Calculated properties

We ran r2SCAN+rVV10 on monoclinic Cu1 F2 H4 O2 (C2/m, monoclinic) and found that its V/N is 7.9 A^3/atom.
When tetragonal Cu6 In1 V1 (P4/mmm, tetragonal) is calculated with r²SCAN (remark: not the ground state), the density is 8.641 g cm⁻³, the average nearest-neighbor distance is 2.594 angstrom, the unit-cell edge length a is 3.836 angstrom, the c lattice constant is 7.145 angstrom and the ⟨d⟩ from the Cu site to its 12 NNs is 2.652 angstrom.
When tetragonal Al1 Fe3 Ta2 (P4/mmm, tetragonal) is calculated with r²SCAN, the electronic DOS in a window of about ±0.2 eV centered on the Fermi energy is 0.477 states/eV per atom, the spin polarisation of the electronic states near the Fermi level is 64.72 % and the largest local spin magnetic moment μ_spin is 1.635 μ_B.
When tetragonal C1 Cr1 N4 V4 (I4mm, tetragonal) is calculated with r²SCAN (remark: doubtful), the electronic DOS in a window of about ±0.2 eV centered on the Fermi energy is 0.549 states/eV per atom, the spin polarisation of the electronic states near the Fermi level is -24.27 % and the largest local spin magnetic moment μ_spin is 2.477 μ_B.
When trigonal Al1 As1 Ga1 P1 (P3m1, trigonal) ((0001) plane strained biaxially by +1.5%) is calculated with BEEF-vdW, the calculated E_g^dir is 0.871 eV.
When tetragonal As4 Ca1 La1 Mn4 (P4/mmm, tetragonal) is calculated with GGA-PBEsol, the elastic constant C13 is 73.66 GPa, the elastic constant C33 is 102.5 GPa, the elastic constant C44 is 44.28 GPa, the largest local spin magnetic moment μ_spin is 1.883 μ_B, the ν (Hill average) is 0.309 and the polycrystalline longitudinal sound velocity is 4.770 km s⁻¹.
We ran PBEsol+DMFT on tetragonal Al2 Pt1 Rh1 (P4/mmm, tetragonal) and found that its calculated VBM–CBM gap is 0.00 eV.
We ran B1WC on cubic F3 H1 K4 (Pm-3m, cubic) and found that its calculated VBM–CBM gap is 5.40 eV.